ordered Cd$_{0.5}$Zn$_{0.5}$O in P4/mmm
functional: r²SCAN+rVV10
theoretical density: 7.373 g/cm^3
average nearest-neighbor distance: 2.096 Å
cell parameter a: 3.929 Å
unit cell dimension c: 3.060 Å
average distance from the Cd site to its 4 nearest neighbors: 2.490 Å

K$_2$PdF$_4$ (potassium palladium fluoride) in I4/mmm
functional: DFT (PBE)
theoretical density: 3.458 g/cm^3
average nearest-neighbor distance: 2.273 Å
cell parameter a: 4.372 Å
unit cell dimension c: 13.10 Å
average distance from the Pd site to its 6 nearest neighbors: 2.162 Å

Ir-Cu-Hg compound IrCuHg$_2$ in P4/mmm
functional: DFT (PBE)
theoretical density: 16.08 g/cm^3
average nearest-neighbor distance: 2.796 Å
cell parameter a: 3.093 Å
average distance from the Ir site to its 14 nearest neighbors: 3.021 Å

ordered Sn$_{1.25}$Ge$_{0.75}$Pb in P3m1
functional: DFT (PBEsol)
theoretical density: 6.792 g/cm^3
average nearest-neighbor distance: 2.763 Å
cell parameter a: 4.531 Å
unit cell dimension c: 22.55 Å
average distance from the Pb site to its 4 nearest neighbors: 2.833 Å